Relaxed structures from a DFT study of these cases:
- MoOCl4 adsorbed on Mo(110), with half a layer of O in threefold hollows (2×1)
- the reaction MoOCl4 → MoOCl3* + Cl* on Mo(110), with half a layer of O in threefold hollows (2×1)
- the reaction MoOCl4 → MoCl3* + O* + Cl* (in which further bonds part too) on Mo(110), with half a layer of O in threefold hollows (2×1)

They can include metastable forms and reference structures, such as a clean host or a free molecule. Learned potentials proposed many of the starting structures, and made any amorphous part.

A slab (Cl4Mo65O9, net moment 2 μB), relaxed in r2SCAN+rVV10 with the first 32 atoms held:
78
Lattice="10.8912 0 0 -3.6304 10.2683 0 0 0 27.5" pbc="T T F"
Mo 0.908 1.284 6
Mo 3.63 1.284 6
Mo 6.353 1.284 6
Mo 9.076 1.284 6
Mo 0 3.851 6
Mo 2.723 3.851 6
Mo 5.446 3.851 6
Mo 8.168 3.851 6
Mo -0.908 6.418 6
Mo 1.815 6.418 6
Mo 4.538 6.418 6
Mo 7.261 6.418 6
Mo -1.815 8.985 6
Mo 0.908 8.985 6
Mo 3.63 8.985 6
Mo 6.353 8.985 6
Mo 0 0 8.223
Mo 2.723 0 8.223
Mo 5.446 0 8.223
Mo 8.168 0 8.223
Mo -0.908 2.567 8.223
Mo 1.815 2.567 8.223
Mo 4.538 2.567 8.223
Mo 7.261 2.567 8.223
Mo -1.815 5.134 8.223
Mo 0.908 5.134 8.223
Mo 3.63 5.134 8.223
Mo 6.353 5.134 8.223
Mo -2.723 7.701 8.223
Mo 0 7.701 8.223
Mo 2.723 7.701 8.223
Mo 5.446 7.701 8.223
Mo 3.611 1.307 10.449
Mo 9.064 1.304 10.394
Mo 8.155 3.859 10.405
Mo 1.817 6.431 10.446
Mo 7.247 6.438 10.422
Mo 0.894 9 10.421
Mo 6.347 8.993 10.425
Mo 0.893 1.276 10.457
Mo 6.337 1.297 10.479
Mo 2.714 3.85 10.464
Mo 0.006 3.857 10.475
Mo 5.42 3.871 10.504
Mo -0.934 6.44 10.477
Mo 4.516 6.432 10.496
Mo -1.818 8.997 10.488
Mo 3.635 8.998 10.471
Mo 5.35 0.044 12.631
Mo 10.796 0.131 12.586
Mo 9.88 2.631 12.607
Mo 6.395 5.093 12.647
Mo 8.941 5.217 12.609
Mo 5.506 7.73 12.645
Mo 4.554 10.255 12.65
Mo 7.303 2.523 12.662
Mo 1.814 2.564 12.728
Mo 4.481 2.598 12.698
Mo 0.848 5.105 12.657
Mo -0.007 7.686 12.675
Mo 2.543 7.728 12.684
Mo 8.066 7.753 12.709
Mo -0.897 10.243 12.689
Mo 3.449 5.151 12.776
O 1.307 0.879 13.816
O 6.762 0.908 13.787
O 0.321 3.488 13.8
O 5.987 3.485 13.802
O 5.076 6.022 13.824
O -0.531 6.065 13.795
O -1.38 8.643 13.828
O 4.081 8.653 13.829
O 2.782 6.53 14.333
Cl 3.234 3.335 14.68
Cl 6.632 8.027 15.13
Mo 4.266 7.169 15.425
Cl 3.267 8.611 16.873
Cl 4.711 5.553 16.957

A slab (Cl4Mo65O9), relaxed in r2SCAN+rVV10 with the first 32 atoms held:
78
Lattice="10.8912 0 0 -3.6304 10.2683 0 0 0 27.5" pbc="T T F"
Mo 0.908 1.284 6
Mo 3.63 1.284 6
Mo 6.353 1.284 6
Mo 9.076 1.284 6
Mo 0 3.851 6
Mo 2.723 3.851 6
Mo 5.446 3.851 6
Mo 8.168 3.851 6
Mo -0.908 6.418 6
Mo 1.815 6.418 6
Mo 4.538 6.418 6
Mo 7.261 6.418 6
Mo -1.815 8.985 6
Mo 0.908 8.985 6
Mo 3.63 8.985 6
Mo 6.353 8.985 6
Mo 0 0 8.223
Mo 2.723 0 8.223
Mo 5.446 0 8.223
Mo 8.168 0 8.223
Mo -0.908 2.567 8.223
Mo 1.815 2.567 8.223
Mo 4.538 2.567 8.223
Mo 7.261 2.567 8.223
Mo -1.815 5.134 8.223
Mo 0.908 5.134 8.223
Mo 3.63 5.134 8.223
Mo 6.353 5.134 8.223
Mo -2.723 7.701 8.223
Mo 0 7.701 8.223
Mo 2.723 7.701 8.223
Mo 5.446 7.701 8.223
Mo 0.888 1.307 10.445
Mo 3.629 1.299 10.438
Mo 9.073 1.297 10.428
Mo 2.721 3.854 10.441
Mo 8.156 3.869 10.432
Mo 1.796 6.425 10.411
Mo -1.866 8.966 10.418
Mo 0.883 9.009 10.428
Mo 6.329 8.988 10.439
Mo 6.346 1.302 10.508
Mo 0.016 3.845 10.472
Mo 5.444 3.858 10.463
Mo -0.929 6.438 10.504
Mo 4.522 6.409 10.47
Mo 7.243 6.429 10.482
Mo 3.614 9.002 10.471
Mo -1.024 10.238 12.503
Mo 9.916 2.648 12.63
Mo 9.049 5.16 12.646
Mo 3.575 5.266 12.603
Mo 2.572 7.8 12.596
Mo 8.112 0.023 12.656
Mo 10.744 0.031 12.673
Mo 1.882 2.591 12.736
Mo 4.483 2.633 12.694
Mo 7.298 2.584 12.674
Mo 0.937 5.112 12.673
Mo 6.37 5.137 12.742
Mo 0.023 7.695 12.67
Mo 5.385 7.753 12.693
Mo 5.288 0.105 12.802
Mo 8.023 7.75 12.758
O 1.347 0.85 13.835
O 6.798 0.993 13.836
O 0.42 3.485 13.82
O 5.959 3.522 13.846
O -0.407 6.063 13.811
O 4.915 6.079 13.836
O 3.933 8.664 13.772
O 7.79 6.055 13.886
O -1.174 8.7 14.04
Cl 6.777 8.749 14.674
Cl 3.356 2.55 14.907
Mo -0.374 10.213 14.938
Cl 1.473 9.164 15.765
Cl 2.232 0.416 16.937

A slab (Cl4Mo65O9, net moment 2.3 μB), relaxed in r2SCAN+rVV10 with the first 32 atoms held:
78
Lattice="10.8912 0 0 -3.6304 10.2683 0 0 0 27.5" pbc="T T F"
Mo 0.908 1.284 6
Mo 3.63 1.284 6
Mo 6.353 1.284 6
Mo 9.076 1.284 6
Mo 0 3.851 6
Mo 2.723 3.851 6
Mo 5.446 3.851 6
Mo 8.168 3.851 6
Mo -0.908 6.418 6
Mo 1.815 6.418 6
Mo 4.538 6.418 6
Mo 7.261 6.418 6
Mo -1.815 8.985 6
Mo 0.908 8.985 6
Mo 3.63 8.985 6
Mo 6.353 8.985 6
Mo 0 0 8.223
Mo 2.723 0 8.223
Mo 5.446 0 8.223
Mo 8.168 0 8.223
Mo -0.908 2.567 8.223
Mo 1.815 2.567 8.223
Mo 4.538 2.567 8.223
Mo 7.261 2.567 8.223
Mo -1.815 5.134 8.223
Mo 0.908 5.134 8.223
Mo 3.63 5.134 8.223
Mo 6.353 5.134 8.223
Mo -2.723 7.701 8.223
Mo 0 7.701 8.223
Mo 2.723 7.701 8.223
Mo 5.446 7.701 8.223
Mo 3.631 1.305 10.44
Mo 9.07 1.299 10.423
Mo 2.723 3.85 10.44
Mo 8.154 3.876 10.425
Mo 1.796 6.424 10.409
Mo -1.864 8.972 10.43
Mo 0.884 9.014 10.43
Mo 6.331 8.983 10.441
Mo 0.894 1.302 10.455
Mo 6.341 1.309 10.494
Mo 0.015 3.845 10.469
Mo 5.435 3.855 10.472
Mo -0.929 6.441 10.501
Mo 4.519 6.407 10.469
Mo 7.237 6.427 10.479
Mo 3.61 9.002 10.472
Mo -1.009 10.208 12.526
Mo 8.109 0.021 12.649
Mo 9.908 2.653 12.622
Mo 9.043 5.16 12.644
Mo 3.57 5.265 12.602
Mo 2.575 7.78 12.599
Mo 10.709 0.029 12.666
Mo 1.875 2.596 12.725
Mo 4.458 2.613 12.736
Mo 7.293 2.587 12.656
Mo 0.936 5.112 12.667
Mo 6.37 5.147 12.74
Mo -0.008 7.673 12.667
Mo 5.378 7.749 12.695
Mo 5.268 0.065 12.788
Mo 8.046 7.765 12.778
O 1.312 0.889 13.836
O 6.828 1.021 13.807
O 0.416 3.485 13.812
O 5.947 3.52 13.836
O -0.407 6.048 13.815
O 4.908 6.076 13.838
O 3.924 8.66 13.772
O 7.792 6.048 13.892
O -1.242 8.68 13.96
Cl 6.744 8.726 14.651
Mo 2.944 0.226 15.033
Cl 3.354 2.663 15.086
Cl 1.457 9.57 15.329
Cl -1.994 10.204 16.9
